Computed values

electron-impact ion-pair formation from gas-phase Si(SiCl3)Cl yielding SiCl⁺ and SiCl3⁻ by B2GP-PLYP-D3(BJ)//ωB97X-D3(BJ) (remark: not checked against measurements) → reaction threshold energy from thermochemistry at 0 K 6.96 eV
polar Pca2₁ phase of ZrO2 with 12.5 cat.% Sc and 12.5 cat.% Nb, no applied stress, Zr24Sc4Nb4O64 quasirandom supercell (one configuration), homogeneous reversal via polar-spacer layer interchange by LDA (remark: not checked against measurements) → reaction energy of polarization switching, E_final − E_initial, without dopant rearrangement 2.6 meV per formula unit, half the switched polarization along c 57.8 μC/cm2
interstitially dissolved nitrogen at the asymmetric 70° boundary between (10 -6 -4 1) and (8 -6 -2 -9) facing planes in hcp ruthenium, position 1 in the MLIP stability order of 130 sites (most stable = 1), coverage of 0.99 solute atoms per nm² by r²SCAN (remark: not checked against measurements) → E_seg relative to the most stable site in bulk Ru (negative if bound) -2.23 eV
amorphous HfO2 surface with an OH density of 6.7 nm⁻², reaction O-H* + Hf(MeCp)2Me(OMe) → O-Hf(MeCp)2Me* + MeOH (Hf(MeCp)2Me(OMe) = methoxo(methyl)bis(methylcyclopentadienyl)hafnium) at a full inhibitor layer of bis(dimethylamino)dimethylsilane (bound by SiMe2(NMe2)2 + H* → SiC4H12N* + C2H7N; 1.7 per nm²), at a gas pressure of 10 Pa, in a 1.19 nm² simulation cell by transition-state theory on HSE06-D3(BJ)//r2SCAN+rVV10 (remark: not checked against measurements; a product has no bond to the surface, and might desorb; a surface atom is drawn up, over an unknown barrier; one patch of a glass that a learned potential made; with estimated vibrations) → kB T² d ln k_des/dT for the gaseous product at 250 °C 0.87 eV, lg(k_des/s⁻¹) for gaseous product desorption, T = 250 °C 7.3
ScAl7N8 (Cm), Mg on Al's site, an ordered alloy, on the 2a site with 4 N neighbours at a mean 1.91 Å by r²SCAN → Bader charge on Mg for defect charge state q = -1 1.69 e
4H-SiC (P63mc), Y on Si's site, in its lowest form at each charge by r²SCAN (remark: the spin is unsure; not checked against measurements) → lowest principal elastic dipole moment at charge +1 and EF = Ev (positive sign: defect expands the lattice) 13.1 eV, middle of the three eigenvalues of the elastic dipole P, charge state q = +1, Fermi level pinned at the VBM, P > 0 for expansion 22.9 eV, largest elastic dipole eigenvalue at charge +1, Fermi energy at the valence-band maximum (positive if the lattice expands) 23.1 eV
non-crystalline InGaZnO4, O atom (neighbours Ga at 1.92 Å (which has 6 O), In at 2.10 Å (6 O), In at 2.12 Å (6 O)), undefected host, quenched structure no. 6, broadening width 1 eV, energies corrected to reproduce the experimental peak in ZnO by LAK with a full core hole on r2SCAN geometries (remark: not checked against measurements; a learned potential made the glass) → O K-edge σ_abs at peak 1 of 2 0.90 Mb, O K-edge XAS peak cross-section (peak 2 of 2) 0.86 Mb
amorphous In-Ga-Zn oxide (In:Ga:Zn = 2:3:1), Ga atom (bonded to 5 O at 1.87 to 2.03 Å), defect-free, quenched sample 1 by r²SCAN (remark: such values missed their lab check; a learned potential made the glass) → gallium-71 quadrupolar coupling C_Q 27.5 MHz, asymmetry parameter of the nuclear quadrupole interaction 0.32
MoO(HCl)(NH)* → MoO(NH)* + HCl* on the Mo/N-terminated β-Mo2N(001) surface by harmonic transition-state theory on RPBE//rev-vdW-DF2 (remark: the barrier may be far too high, as the path may not begin at the reactant's lowest pose; only an estimate, as no saddle converged) → log10 of the forward rate constant in s⁻¹ at 200 °C 2.6, log10 of the forward rate constant in s⁻¹ at 300 °C 4.3, log10 of the forward rate constant in s⁻¹ at 400 °C 5.5, log10(k_rev/s⁻¹) at 300 °C, per site at unit coverages 4.3
rhombohedral LaAlO3, Ti interstitial by DD-RSH-CAM (remark: a lower state may be missing; less sure for a partly filled d or f shell; r2SCAN misplaces the host's 4f levels; the host's gap may be too wide; this method missed its lab check) → (2+/1+) level relative to the valence band maximum 4.57 eV, (2+/1+) level's depth below the conduction band minimum 1.82 eV, (1+/0) level relative to the valence band maximum 5.82 eV, donor ionization energy (1+/0) 0.57 eV
isolated neutral Al–Cu diatomic system, pair energy minus the sum of the isolated-atom energies, lowest state found by scalar-relativistic PBE0 (remark: not checked against measurements) → interaction energy at a separation of 0.5 Å 741.1 eV, interaction energy at a separation of 0.6 Å 428.1 eV, interaction energy at a separation of 0.7 Å 257.4 eV, interaction energy at a separation of 0.8 Å 151.4 eV, interaction energy at a separation of 0.9 Å 89.49 eV, interaction energy at a separation of 1 Å 54.33 eV
TaN (tantalum nitride) (No. 187), unsupported (0001) film with a thickness of 1.01 nm, made, 7 atomic layers thick, Ta-terminated top and bottom, current in the [1-100] direction at 300 K by PBEsol on rescaled r2SCAN geometries (remark: not checked against measurements; functionals differ widely on its moments) → ballistic conductance per width G/W at -0.2 eV relative to the Fermi level 10.4 G₀/nm, ballistic conductance per width G/W at -0.1 eV relative to the Fermi level 9.89 G₀/nm, ballistic conductance per width G/W at +0.1 eV relative to the Fermi level 7.28 G₀/nm, ballistic conductance per width G/W at +0.2 eV relative to the Fermi level 5.81 G₀/nm